Computed values

Calculations on Hf4Fe2In5 (P2/m, monoclinic) with r2SCAN meta-GGA yield an atomic volume of 20.1 Å³ per atom.